one-shot HSE06 on r2SCAN+rVV10 orbitals and geometries run on substrate-free ZrO2 film 6 cation layers thick, cut parallel to the (-111) plane of the monoclinic P21/c crystal, bare, doped with 1 Ta for Zr and 1 N for O per 44 Å² cell, dopants in the outermost cation layer (remark: the same calculation in r2SCAN+rVV10 missed its lab check) finished: segregation energy from the film's middle (negative if favorable) = -0.439 eV per Ta